* a random zinc-blende In0.25Al0.75P alloy: DFT (r2SCAN) mean Bader charge of Al 2.21 e, mean Bader charge of In 0.97 e, mean Bader charge of P -1.90 e
* La-substituted AlN (layered hexagonal, no buckling allowed, 8.33 cation% La in total, packed plane by plane into adjoining basal planes), fully relaxed Al44La4N48 supercell: r2SCAN+rVV10 mean Bader charge of Al 2.51 e, mean Bader charge of La 1.75 e, mean Bader charge of N -2.44 e
* planar-constrained hexagonal h-Al0.67Sc0.33N with 2.08% of the cations replaced by La, fully relaxed, single Al31Sc16LaN48 SQS: r2SCAN+rVV10 mean Bader charge of Al 2.51 e, mean Bader charge of Sc 1.88 e, mean Bader charge of La 1.74 e, mean Bader charge of N -2.28 e
* magnesium and tin co-doped AlN, hexagonal BN-like polymorph with planarity enforced, 12.5% and 12.5% of cation sites respectively, fully relaxed, single Al36Mg6Sn6N48 SQS: r2SCAN+rVV10 mean Bader charge of Al 2.52 e, mean Bader charge of Sn 2.16 e, mean Bader charge of Mg 1.71 e, mean Bader charge of N -2.37 e
* B and La co-doped wurtzite AlN (8.33% and 8.33% of cation sites, respectively), fully relaxed, single Al40B4La4N48 SQS: r2SCAN+rVV10 mean Bader charge of Al 2.49 e, mean Bader charge of B 2.22 e, mean Bader charge of La 1.80 e, mean Bader charge of N -2.41 e
* w-AlN with 8.33% As on the anion sublattice, fully relaxed Al48N44As4 supercell: r2SCAN+rVV10 mean Bader charge of Al 2.48 e, mean Bader charge of N -2.50 e, mean Bader charge of As -2.31 e
* Al-doped antipolar orthorhombic Pbca HfO2 with 6.25% Al on the cation sites and 1.56% charge-compensating O vacancies on the O sites, coherent with the (001) plane of the polar phase at +3% biaxial strain, in its own most stable orientation, one SQS supercell (Hf30Al2O63): r2SCAN+rVV10 mean Bader charge of Al 2.59 e, mean Bader charge of Hf 2.73 e, mean Bader charge of O -1.38 e
* h-BN-like bulk AlN (layers kept flat) with 8.33% cation-site Be and 8.33% anion-site O substitution, fully relaxed, single Al44Be4N44O4 SQS: r2SCAN+rVV10 mean Bader charge of Al 2.53 e, mean Bader charge of Be 1.75 e, mean Bader charge of N -2.53 e, mean Bader charge of O -1.78 e
* P21/c polymorph of HfO2 with an overall cation-site Al occupancy of 12.5%, a compensating O-site vacancy fraction of 3.12% and the dopants ordered to fill contiguous cation planes one at a time, perpendicular to the polar polymorph's c axis, fully relaxed Hf28Al4O62 supercell: r2SCAN+rVV10 mean Bader charge of Al 2.59 e, mean Bader charge of Hf 2.72 e, mean Bader charge of O -1.40 e
* layered hexagonal (held flat) Al0.67Sc0.33N with Ga on 16.7% of the cation sites, clamped to the wurtzite phase's (0001) plane at +3% biaxial strain, one quasi-random Al24Sc16Ga8N48 cell: r2SCAN+rVV10 mean Bader charge of Al 2.51 e, mean Bader charge of Sc 1.87 e, mean Bader charge of Ga 1.69 e, mean Bader charge of N -2.16 e
* layered hexagonal polymorph of Al0.67Sc0.33N (kept unbuckled) with zinc on 12.5% of the metal sites and 4.17% of the nitrogen sites vacant for charge balance, fully relaxed, single Al26Sc16Zn6N46 SQS: r2SCAN+rVV10 mean Bader charge of Al 2.50 e, mean Bader charge of Sc 1.88 e, mean Bader charge of Zn 1.04 e, mean Bader charge of N -2.20 e
* Si-substituted wurtzite AlN (cation-site fraction 6.25%) with compensating cation vacancies (cation-site fraction 2.08%), (0001) film, in-plane biaxial strain -1%, a single quasi-random Al44Si3N48 configuration: r2SCAN+rVV10 mean Bader charge of Al 2.50 e, mean Bader charge of Si 3.16 e, mean Bader charge of N -2.49 e
* wurtzite AlN doped with 8.33% B on the cation sites, with the dopants aligned in continuous columns along the c axis, fully relaxed Al44B4N48 supercell: r2SCAN+rVV10 mean Bader charge of Al 2.50 e, mean Bader charge of B 2.21 e, mean Bader charge of N -2.48 e
* Gd-doped wurtzite AlN with Gd on 16.7% of cation sites, (0001) film, in-plane biaxial strain +1%, a single quasi-random Al40Gd8N48 configuration: r2SCAN+rVV10 mean Bader charge of Al 2.49 e, mean Bader charge of Gd 1.88 e, mean Bader charge of N -2.39 e
* zinc blende Al0.75Sc0.25N doped with 2.08% In on the cation sites, fully relaxed, single Al35Sc12InN48 SQS: r2SCAN+rVV10 mean Bader charge of Al 2.48 e, mean Bader charge of Sc 1.86 e, mean Bader charge of In 1.46 e, mean Bader charge of N -2.31 e
* zinc blende Al0.75Sc0.25N with Gd on 12.5% of the cation sites, stress-free, one quasi-random Al30Sc12Gd6N48 cell: r2SCAN+rVV10 mean Bader charge of Al 2.48 e, mean Bader charge of Sc 1.86 e, mean Bader charge of Gd 1.84 e, mean Bader charge of N -2.24 e